formula & space group & theory & ΔH$_{f}$ [eV per atom] \\
\hline
Hg$_{5}$MgS$_{3}$Se$_{3}$ & P3m1 & N12 & -0.28 \\
Cu$_{4}$O$_{9}$P$_{2}$ & Pnma & DFT-r2SCAN & -1.54 \\